Q: What does r²SCAN+rVV10 give for the NbRh8 (001) surface [I4/mmm, No. 139] (7.6 Å film)?
A: The near-Fermi-level density of states (DOS, window half-width ≈ 0.2 eV) is 1.469 states/eV per atom.

Task: estimate the GGA-PBEsol result for Ta2Mo [P-3m1].
Answer: near-Fermi-level density of states (DOS, window half-width ≈ 0.2 eV) 0.960 states/eV per atom, Hill shear modulus 56.54 GPa, E_Hill 156.8 GPa, elastic constant C11 301.0 GPa, elastic constant C12 186.9 GPa and elastic constant C13 199.0 GPa

Task: estimate the r²SCAN+SOC result for the Ca2LaAg2Ge2 (11-20) surface [R-3m, No. 166] (4.6 Å film).
Answer: near-Fermi-level density of states (DOS, window half-width ≈ 0.2 eV) 0.601 states/eV per atom

Task: estimate the GGA-PBEsol result for the RuPtNi2Al2 (110) surface [P4mm, No. 99] (9.9 Å film).
Answer: near-Fermi-level density of states (DOS, window half-width ≈ 0.2 eV) 0.875 states/eV per atom

Task: estimate the GGA-PBEsol result for the (100) surface of Ag5Se2S [Imm2] (8.8 Å film).
Answer: near-Fermi-level density of states (DOS, window half-width ≈ 0.2 eV) 0.464 states/eV per atom

Task: estimate the PBEsol+D3(BJ) result for a (001)-cut slab of CsBH4 (about 14 Å thick (on the ordered crystal's own axes), with Br for the outermost H).
Answer: near-Fermi-level density of states (DOS, window half-width ≈ 0.2 eV) 0.212 states/eV per atom

Q: What does HSE give for the (100) surface of Ti6CoCu [I4/mmm] (10.5 Å film)?
A: The near-Fermi-level density of states (DOS, window half-width ≈ 0.2 eV) is 0.681 states/eV per atom.

Task: estimate the r²SCAN result for the MnSn (10-11) surface [P6/mmm, No. 191] (4.2 Å film) (remark: doubtful).
Answer: near-Fermi-level density of states (DOS, window half-width ≈ 0.2 eV) 0.519 states/eV per atom and spin polarization around the Fermi energy 19.38 %

Task: estimate the AM05 result for the (001) surface of HfCoSi2 [Cmcm] (7.8 Å film).
Answer: near-Fermi-level density of states (DOS, window half-width ≈ 0.2 eV) 0.526 states/eV per atom

Q: What does rMS-RPBEl give for the AgSb3 (11-20) surface [R-3m, No. 166] (12.6 Å film) (remark: doubtful: the cell's symmetry or starting geometry may have kept it from a lower structure)?
A: The near-Fermi-level density of states (DOS, window half-width ≈ 0.2 eV) is 0.576 states/eV per atom.

Task: estimate the LDA result for the Mo2C (110) surface [Pnnm, No. 58] (10.4 Å film).
Answer: near-Fermi-level density of states (DOS, window half-width ≈ 0.2 eV) 0.662 states/eV per atom

Q: What does r²SCAN give for TiTaW2 [Imm2, No. 44]?
A: The near-Fermi-level density of states (DOS, window half-width ≈ 0.2 eV) is 0.869 states/eV per atom and the Fermi velocity averaged over the Fermi surface is 4.295 10⁵ m/s.

Task: estimate the BEEF-vdW result for CrRuIrGa [F-43m, No. 216] (remark: not the ground state).
Answer: near-Fermi-level density of states (DOS, window half-width ≈ 0.2 eV) 0.183 states/eV per atom, Fermi velocity averaged over the Fermi surface 2.056 10⁵ m/s, spin polarization around the Fermi energy 75.80 % and maximum site-projected spin moment 2.130 Bohr magnetons

Task: estimate the GGA-PBEsol result for the ZrMoSi (100) surface [Pnma, No. 62] (6.9 Å film).
Answer: near-Fermi-level density of states (DOS, window half-width ≈ 0.2 eV) 0.848 states/eV per atom

Q: What does HSE give for the (100) surface of Au3AgIn5 [I-4m2] (4.6 Å film)?
A: The near-Fermi-level density of states (DOS, window half-width ≈ 0.2 eV) is 0.302 states/eV per atom.

Task: estimate the GGA-PBEsol result for a (11-20)-cut slab of Co2NiSi3 (about 8 Å thick ({110} on the underlying cubic axes), with Mn for the outermost Co).
Answer: near-Fermi-level density of states (DOS, window half-width ≈ 0.2 eV) 0.642 states/eV per atom

Task: estimate the LDA result for the BaAgZn2 (11-20) surface [R3m, No. 160] (6.7 Å film).
Answer: near-Fermi-level density of states (DOS, window half-width ≈ 0.2 eV) 0.482 states/eV per atom

Task: estimate the TM result for the MgScCu2 (110) surface [Fm-3m, No. 225] (6.7 Å film).
Answer: near-Fermi-level density of states (DOS, window half-width ≈ 0.2 eV) 0.715 states/eV per atom

Q: What does r²SCAN give for the Y3PS2 (11-20) surface [P-3m1, No. 164] (7.8 Å film)?
A: The near-Fermi-level density of states (DOS, window half-width ≈ 0.2 eV) is 0.506 states/eV per atom.

Q: What does LDA give for the (110) surface of Ti2TaIr [P4/mmm] (6.5 Å film)?
A: The near-Fermi-level density of states (DOS, window half-width ≈ 0.2 eV) is 1.247 states/eV per atom.

Q: What does HSE give for Cu2Ge [P4/nmm]?
A: The near-Fermi-level density of states (DOS, window half-width ≈ 0.2 eV) is 0.279 states/eV per atom.

Task: estimate the HSE result for the SrCuGa2Al (100) surface [I-4m2, No. 119] (6.3 Å film) (remark: doubtful).
Answer: near-Fermi-level density of states (DOS, window half-width ≈ 0.2 eV) 0.381 states/eV per atom

Q: What does r²SCAN+D3(BJ)-ATM give for the MgYPt4Al2 (11-20) surface [R-3m, No. 166] (4.3 Å film) (remark: doubtful)?
A: The near-Fermi-level density of states (DOS, window half-width ≈ 0.2 eV) is 0.362 states/eV per atom.

Q: What does SOGGA give for the TaNbCo (110) surface [Fmmm, No. 69] (4.3 Å film)?
A: The near-Fermi-level density of states (DOS, window half-width ≈ 0.2 eV) is 1.281 states/eV per atom.

Task: estimate the HISS result for MgRu2Al3 [P4/mmm, No. 123].
Answer: near-Fermi-level density of states (DOS, window half-width ≈ 0.2 eV) 0.178 states/eV per atom

Task: estimate the HSE12 result for RhPtCu2 [R3m, No. 160].
Answer: near-Fermi-level density of states (DOS, window half-width ≈ 0.2 eV) 0.542 states/eV per atom and Fermi velocity averaged over the Fermi surface 5.421 10⁵ m/s

Task: estimate the BLYP result for post-perovskite CaIrO3 (remark: doubtful).
Answer: near-Fermi-level density of states (DOS, window half-width ≈ 0.2 eV) 0.586 states/eV per atom and maximum site-projected spin moment 0.276 Bohr magnetons

Q: What does HISS give for a (100)-cut slab of Co3PtPd2 (about 11 Å thick (on the ordered crystal's own axes), with Ni for the outermost Pd)?
A: The near-Fermi-level density of states (DOS, window half-width ≈ 0.2 eV) is 0.225 states/eV per atom, the spin polarization around the Fermi energy is -7.47 % and the maximum site-projected spin moment is 2.412 Bohr magnetons.

Q: What does r²SCAN give for the Ti4FeNi (010) surface [Cmmm, No. 65] (14.3 Å film) (remark: doubtful)?
A: The near-Fermi-level density of states (DOS, window half-width ≈ 0.2 eV) is 0.879 states/eV per atom, the spin polarization around the Fermi energy is 23.95 % and the maximum site-projected spin moment is 1.644 Bohr magnetons.

Task: estimate the r²SCAN+D3(BJ) result for the HfZr3NbN5 (110) surface [I4mm, No. 107] (6.8 Å film) (remark: doubtful: the cells may differ in a second way, such as a distortion that only some of them made, so their differences needn't come from the stated change).
Answer: near-Fermi-level density of states (DOS, window half-width ≈ 0.2 eV) 0.304 states/eV per atom

Task: estimate the r²SCAN+rVV10 result for the V11Fe (001) surface [Immm, No. 71] (12.4 Å film).
Answer: near-Fermi-level density of states (DOS, window half-width ≈ 0.2 eV) 1.273 states/eV per atom

Q: What does HSE12s give for a (110)-cut slab of Ru4CuAl5 (about 9 Å thick ({310} on the underlying cubic axes), with Pt for the outermost Ru)?
A: The near-Fermi-level density of states (DOS, window half-width ≈ 0.2 eV) is 0.321 states/eV per atom.